Simulation summary

[r2SCAN with HSE06 band edges] hexagonal La2O3, carbon interstitial (C_i) (remark: r2SCAN misplaces the host's 4f levels; a lower state may be missing; a charge may not be stable; the host's gap may be too narrow): (−1/0) defect level above the top of the valence band = 3.59 eV, (−1/0) defect level below the bottom of the conduction band = 1.69 eV, (−2/−1) defect level above the top of the valence band = 3.76 eV, (−2/−1) defect level below the bottom of the conduction band = 1.52 eV
[rev-vdW-DF2] SiH2Cl2 adsorbed on (111)-oriented NiSi with Ni/Si termination after predeposition of 2.6 Si atoms/nm², 1.16 nm² cell (remark: this method missed its lab check on clean surfaces): adsorbate binding energy (negative = attractive) = -0.40 eV, adsorption energy difference from the bare surface (positive if weaker) = 0.00 eV
[PBEsol ΔSCF on r2SCAN+rVV10 geometries] SiO2(101) (α-cristobalite, single SiOH: 4.9 nm⁻²), O atom (in Cl3HHfLaO2; bonded to H and La; accepting an H bond from O) of the adsorbed product of the step La-O-H* + HfCl4 → La-O-HfCl3* + HCl (earlier: LaCp3 binds at O-H and loses Cp as CpH, then H2O replaces the grafted group's Cp with OH, releasing CpH (twice)), coverage 0.61 per nm² (remark: not checked against measurements; the product may have lower forms): XPS chemical shift of O 1s vs. O bonded to 2 H in H2O(g) = -3.42 eV
[r²SCAN] Mo-terminated A15 Mo3Si(100) with a flat, clean surface, primitive surface cell: top-layer relaxation (negative inward) = -12.3 %
[RPBE//rev-vdW-DF2] Mo3Al8 (space group C2/m, monoclinic): enthalpy of formation = -0.32 eV/atom
[r2SCAN-D4//ωB97X-D3(BJ)] gas-phase dissociative ionization e⁻ + BMeI → BI + CH3⁺ + 2 e⁻ (remark: not checked against measurements): 0 K thermochemical threshold energy = 13.33 eV
[optB88-vdW//rev-vdW-DF2] the reaction Ru(dmbd)(CO)3* + O* → Ru(CH3C(CH)C(CH2)CH3)(CO)3* + OH* on Ru(10-15), dmbd: 2,3-dimethylbutadiene (remark: the same calculation in rev-vdW-DF2 missed its lab check; only an estimate, as no saddle converged): activation barrier with respect to the separately adsorbed reactants = 1.53 eV
[r2SCAN+rVV10] polar orthorhombic (Pca2_1) ZrO2, Y on 3.12% of cation sites, Ga on 3.12% of cation sites, compensating O vacancies on 1.56% of O sites, stress-free, one quasi-random Zr30YGaO63 cell, uniform polarization reversal with the polar and spacer layers swapping roles: mean anion shift relative to the cation sublattice = 0.517 Å, path-averaged dynamical charge of the anion = -1.97 e
[LAK on r2SCAN geometries] 4H-SiC (P63mc) with N on 6.25% of the Si sites (3.0×10²¹ cm⁻³), periodic array of neutral dopants, site beside 4 C (quasi-cubic), at the undoped r2SCAN lattice, site symmetry m, no spin-orbit coupling (remark: not checked against measurements; another form is close in energy, and other methods may prefer it; the valence band edge is ill-defined): theoretical mean energy of the second-lowest minority-spin impurity band in the gap (above the valence band edge) = 1.89 eV, theoretical bottom of the second-lowest minority-spin impurity band in the gap (above the valence band edge) = 1.40 eV, theoretical top of the second-lowest minority-spin impurity band in the gap (above the valence band edge) = 2.31 eV, filling of the second-lowest minority-spin impurity band in the gap = 0.0 %, share on N of the second-lowest minority-spin impurity band in the gap = 40 %, fraction of the second-lowest minority-spin in-gap impurity band localized on the neighbors of N = 31 %
[r²SCAN] Ga2O3 (space group C2/m), β-gallia-type structure, axes b < c < a, β = 104°, in biaxial tension in (001), equal strains in the plane, free along its normal (remark: past the first instability in r2SCAN): ε_⊥ at biaxial strain ε_∥ = 6% = -3.0 %, ε_⊥ at biaxial strain ε_∥ = 8% = -3.8 %, ε_⊥ at biaxial strain ε_∥ = 10% = -4.4 %, ε_⊥ at biaxial strain ε_∥ = 11% = -4.5 %, ε_⊥ at biaxial strain ε_∥ = 12% = -4.3 %
[transition-state theory on optB88-vdW//r2SCAN+rVV10 (no better than guessing on published processes)] Si(100)-(2×1) with H-Si-Si-H dimers versus OH-terminated amorphous SiO2 (4.1 groups/nm²), initial uptake of bis(cyclopentadienyl)dihydridomolybdenum with no inhibitor, precursor at 10 Pa (remark: r2SCAN+rVV10 missed its lab check on sticking probabilities; first steps on ideal surfaces, not a film's selectivity; one patch of a glass that a learned potential made; the limits are for a further step that takes 1 s or no time; the slab has a lower form; this approach missed its lab check on selectivity; uptake on H-terminated Si is rough; uptake on SiO2 may be too high): lower-bound log10 uptake selectivity (rate on H-terminated Si over rate on SiO2) at 150 °C = -15.1, lower-bound log10 uptake selectivity (rate on H-terminated Si over rate on SiO2) at 250 °C = -11.9, upper bound of log₁₀ of the uptake rate on hydrogen-terminated silicon relative to SiO2 at 150 °C = -12.2, upper bound of log₁₀ of the uptake rate on hydrogen-terminated silicon relative to SiO2 at 250 °C = -9.9
[r²SCAN] heavily bismuth-doped SnO2 (P42/mnm) with 2.08% tin-site substitution (5.7×10²⁰ cm⁻³), periodic array of neutral dopants, at the undoped r2SCAN lattice, no spin-orbit coupling (remark: not checked against measurements; its carriers are neither clearly free nor bound): supercell magnetic moment per dopant atom = 0.93 μ_B, atom-resolved magnetic moment M(Bi) = 0.24 μ_B, mag. moment on the atoms bonded to Bi = 0.53 μ_B
[r2SCAN-D4//PBE0-D3(BJ)] gas-phase reaction SCl → S + Cl (remark: not checked against measurements): bond dissociation enthalpy at 298 K = 298.2 kJ/mol
[transition-state theory with Eckart tunneling on ωB97M-V//ωB97X-D3(BJ)] gas-phase reaction AlH(CH3)2 + HCl → AlH(CH3)Cl + CH4 (remark: this method missed its lab check on rates): log10 of the per-collision reaction probability at 100 °C in the high-pressure limit = -4.2, log10 of the per-collision reaction probability at 200 °C in the high-pressure limit = -4.1, log10 of the per-collision reaction probability at 300 °C in the high-pressure limit = -4.0, log10 of the per-collision reaction probability at 400 °C in the high-pressure limit = -3.9
[transition-state theory on optB88-vdW//r2SCAN+rVV10] clean (100)-oriented TiN surface, (1-ethyl-1,4-cyclohexadiene)(ethylbenzene)ruthenium adsorbed on a full inhibitor layer of acetylacetone (enol) (bound by Hacac → C5H7O2* + ½ H2; 3.4 per nm²), 1.78 nm² cell (remark: not checked against measurements; with estimated vibrations): log10(k_des/s⁻¹) for molecular desorption at 150 °C = 9.8, log10(k_des/s⁻¹) for molecular desorption at 250 °C = 11.6, log10(k_des/s⁻¹) for molecular desorption at 350 °C = 12.8
[r2SCAN-D4//PBE0-D3(BJ)] the gas-phase reaction AsH2(NEt2) → AsH + HNEt2 (remark: not checked against measurements; the products need a change of spin): enthalpy of activation at 298 K (one step) = 156.9 kJ/mol
[rev-vdW-DF2//r2SCAN+rVV10] amorphous Ta2O5 with 4.7 OH per 100 Å² of surface, reaction OH* + Hacac → acac* + H2O (Hacac = acetylacetone (enol)), 1.27 nm² cell (remark: r2SCAN+rVV10 missed its lab check on barriers; one patch of a glass that a learned potential made; the slab has a lower form): surface reaction barrier starting from the adsorbed state = 0.29 eV, E_TS relative to the separated reactants = -0.89 eV
[HISS] amorphous indium zinc oxide (1:5 In:Zn) with one O replaced by N, at an O site originally bonded to Zn at 1.98 Å, Zn at 2.01 Å, In at 2.16 Å, In at 2.23 Å (remark: a learned potential made the glass; not checked against measurements, and a related check on crystals missed; a single hole may be bound too weakly; one site in one model): effective correlation energy U = -0.08 eV
[r2SCAN+rVV10] single adatom of Ru on W(110) with one quarter of its top-layer sites taken by Bi (remark: this method missed its lab check on metal adatoms; the adatom is metastable, as it's lower once it enters or rearranges the surface; probably depends on the cell's size; the added element's arrangement is assumed): adsorption energy relative to the free atom (negative = bound) = -5.590 eV
[r²SCAN] amorphous InGaZnO_x (In/Ga/Zn molar ratio 4/2/3), O atom (of a hydroxyl; neighbours Zn at 2.01 Å (which has 4 O), Zn at 2.26 Å (5 O), In at 2.32 Å (6 O); H at 0.970 Å; 0.97 Å from the defect) at interstitial H (charge -1; as a hydroxyl; nearest metals Zn at 2.3 Å, Zn at 2.5 Å, Zn at 2.7 Å, In at 2.7 Å and In at 2.8 Å) (remark: such values missed their lab check; a learned potential made the glass; it may ionize in a larger cell; metals trap two of the electrons, and in HSE06 such forms are almost never as stable as charge +1): C_Q (e²qQ/h) of ¹⁷O = -6.32 MHz, quadrupole asymmetry parameter η = 0.70
[RPBE//rev-vdW-DF2] atomic chlorine adsorbed on cobalt (0001) (remark: the same calculation in rev-vdW-DF2 missed its lab check): adsorbate binding energy (negative = attractive) = -3.19 eV, formation energy referenced to gas-phase HCl and H2 = -0.99 eV
[PBEsol] Al segregant at the O-terminated Rh(111)/SiO2(0001) coincidence interface (SiO2 as α-quartz), one solute atom per 0.81 nm², matched at 13:4 surface cells, rotated by 13.9°, SiO2 strained by -1.5% and -1.5% (remark: the same calculation in r2SCAN missed its lab check; an idealized interface, with no sites tried inside the SiO2; a lower, rearranged form isn't counted; the fracture surfaces are metastable; the bare oxygen-rich face may have a lower form): Δ(2γ_int) per solute atom in the Rice-Wang model, solute on the Rh fracture surface (negative = embrittling) = 1.08 eV
[r2SCAN with a full core hole] a-InGaZnO4 at a low density of 4.75 g/cm³, mean spectrum of 8 random O atoms, defect-free, quenched sample 2, 1 eV broadening, energy scale calibrated to ZnO's measured peak (remark: not checked against measurements; a learned potential made the glass): absorption cross-section at the only O K-edge peak = 0.94 Mb
[RPBE on r2SCAN geometries] Ta4N3 (space group I4/mmm), W on Ta's site, an ordered alloy, the lowest of the inequivalent sites, rich limits set by the pure elements or spontaneous vacancies, ignoring other compounds (remark: not checked against measurements): heat of solution of bulk tungsten at the Ta-rich limit = 1.05 eV, heat of solution of bulk tungsten at the N-rich limit = 0.97 eV
[rev-vdW-DF2] (110) face of bare molybdenum, ordered monolayer of the carboxylic acid C12H24O2 (R-COOH → RCOO* + ½ H2, R = undecyl), 3.58 molecules per nm², 1 per cell (remark: a carboxylate has bent over, and binds through its carbon too): tail gauche bond count = 0 per cell, average number of bonds anchoring the adsorbate to the surface = 6 per molecule, average O(molecule)–Mo(surface) bond distance = 2.17 Å, average C(molecule)–Mo(surface) bond distance = 2.40 Å
[r²SCAN] a-InGaO (In:Ga = 2:1), O atom (bonded to 1 In and 2 Ga; 3.35 Å from the defect) at an O vacancy (charge +2; the missing O was bonded to 2 In and 1 Ga; nearest metals Ga at 1.8 Å, In at 2.5 Å, In at 2.6 Å, In at 2.9 Å and In at 3.4 Å) (remark: such values missed their lab check; a learned potential made the glass; includes a lasting rearrangement of the glass): C_Q (e²qQ/h) of ¹⁷O = 5.98 MHz, quadrupole asymmetry parameter η = 0.49
[r2SCAN+rVV10] Ru(EtCp)2 adsorbed on bare Cu(111), coverage 0.67 per nm², intact: d_min(C_ads-Cu_surf) = 2.64 Å, maximum adsorption-induced Ru–C bond length change = 0.012 Å, maximum adsorption-induced C–H bond length change = 0.012 Å, maximum change in C–C bond length upon adsorption = 0.011 Å
[scalar-relativistic LDA] Na–Nb pair (neutral atoms, isolated), lowest electronic state found, head-on collision, by centre-of-mass energy (remark: not checked against measurements): r_min(E = 1000 eV) = 0.4854 Å, r_min(E = 3000 eV) = 0.3173 Å
[B2GP-PLYP-D3(BJ)//ωB97X-D3(BJ)] bond scission in a free Pb(OH) molecule yielding Pb and OH (remark: not checked against measurements; an atom's spin-orbit lowering may be too small): bond dissociation energy D_0 = 2.87 eV
[r2SCAN+rVV10] clean (111) surface of iridium, O atom (bonded to C, and to Ir of the surface) of intact adsorbed acetone, coverage 0.98 per nm²: length of the O–C bond = 1.24 Å, length of the O-Ir bond to the substrate = 2.13 Å, perpendicular height above the outermost heavy atom of the adsorbate-free substrate = 2.2 Å
[r2SCAN+rVV10] otherwise pristine Si(001)-2×1 surface except for one Sn atom located just underneath the site, reaction H* + H* → H2(g) (recombinative desorption) at neighbouring atoms of two dimers in one row (Si-H and Si-H), 2.36 nm² cell (remark: this method missed its lab check on barriers): activation barrier = 2.03 eV, activation energy of the reverse reaction starting from the adsorbed products = 0.25 eV
[r2SCAN+rVV10] uncovered In0.5Ga0.5As (110) crystal face, etch step HCl(g) → Cl (on 1 Ga) + H (on 1 As) (HCl splitting its H-Cl bond, starting over Ga and As), 1.46 nm² cell (remark: the alloy is an ordered stand-in): shift in the cell's outward dipole moment in the adsorbed-product state, referenced to the surface before the step = -0.21 e Å